Computed values

Formula & Symmetry & System & Method & Remark & Result \\
\hline
Re & P63/mmc & neutral Re vacancy (site 2 of 2), 36-atom cell & PBE & - & density of states within about 0.4 eV of the Fermi level 0.804 states/eV per atom \\
Zr$_3$TaC$_4$ & Pm$\bar{3}$m & hafnium incorporated on the zirconium sublattice (Hf$_{Zr}$), 1 in 12 & PBEsol & - & density of states within about 0.4 eV of the Fermi level 0.238 states/eV per atom \\
hcp Zr & - & substitutional hafnium (Hf$_{Zr}$), 2.78% Hf & PBE & - & density of states within about 0.4 eV of the Fermi level 1.116 states/eV per atom \\
Pt$_2$SSe$_3$ & P$\bar{3}$m1 & neutral selenium monovacancy (V$_{Se}$) (site 2 of 3), 36-atom cell & GFN1-xTB (tight binding) & - & density of states within about 0.4 eV of the Fermi level 0.347 states/eV per atom \\
Te & P4/mmm & substitutional selenium (Se$_{Te}$) (site 1 of 2), 6.25% Se & PBEsol & - & density of states within about 0.4 eV of the Fermi level 0.533 states/eV per atom \\
GaAlNP & Pmm2 & silicon incorporated on the nitrogen sublattice (Si$_{N}$), 25% Si & PBEsol & doubtful: the average over energy may be far from the value at the Fermi level itself, and can even change the other way & density of states within about 0.4 eV of the Fermi level 0.173 states/eV per atom \\
MoSiC2 & P-4m2 & Sb substituting for Mo, 1 in 8 & PBE & - & density of states within about 0.4 eV of the Fermi level 0.604 states/eV per atom \\
In$_2$GaTe$_2$Se & P3m1 & - & LDA & - & density of states within about 0.4 eV of the Fermi level 0.410 states/eV per atom \\
Ge$_3$Sn & P$\bar{4}$m2 & aluminum incorporated on the germanium sublattice (Al$_{Ge}$) (next to 4 Ge), 16.7% Al & LDA & - & density of states within about 0.4 eV of the Fermi level 0.343 states/eV per atom \\
Hf$_3$SSe$_4$Te & P3m1 & - & PBE+D3(BJ) & - & density of states within about 0.4 eV of the Fermi level 0.147 states/eV per atom \\
KNb4O5F & P4/mmm & B substituting for O (4-fold site), 10% B & LDA & - & density of states within about 0.4 eV of the Fermi level 0.363 states/eV per atom \\
SnGeSe$_4$ & P$\bar{3}$m1 & neutral selenium on the germanium site (Se$_{Ge}$), 24-atom cell & r2SCAN+D3(BJ) & doubtful: the average over energy may be far from the value at the Fermi level itself, and can even change the other way & density of states within about 0.4 eV of the Fermi level 0.086 states/eV per atom \\
FeCo$_5$ & P$\bar{6}$m2 & - & r2SCAN & - & density of states within about 0.4 eV of the Fermi level 0.820 states/eV per atom; spin polarisation near the Fermi level -71.49 %; largest spin moment on one atom 2.902 μB \\
HfTiGeSi3 & C2 & Sb substituting for Ge, 25% Sb & PBEsol & - & density of states within about 0.4 eV of the Fermi level 0.311 states/eV per atom \\
TaNbN$_2$ & Pmc2$_1$ & - & LAK & - & density of states within about 0.4 eV of the Fermi level 0.305 states/eV per atom \\
Ni2In3 & P-3m1 & - & PBE & - & density of states within about 0.4 eV of the Fermi level 0.362 states/eV per atom \\